First-principles data

## anatase (TiO₂), Siᵢ defect
r2SCAN with HSE06 band edges results
remark: a lower state may be missing; a further charge may be stable
highest stable defect charge state: 4 e
lowest thermodynamically stable charge state: 0.00 e

## orthorhombic GeSe, Ni(Ge) defect
HSE results
remark: this method missed its lab check
highest stable defect charge state: 0.00 e
lowest thermodynamically stable charge state: -1 e

## ZnInGaO4 (space group R3m), Br on O's site, on the 3a site with 1 Ga + 3 Zn neighbours at a mean 1.98 Å
DD-RSH-CAM results
remark: a further charge may be stable; this method missed its lab check
highest stable defect charge state: 1 e
lowest thermodynamically stable charge state: 0.00 e

## wurtzite ZnO (space group P63mc), interstitial H
r2SCAN with HSE06 band edges results
highest stable defect charge state: 1 e
lowest thermodynamically stable charge state: 0.00 e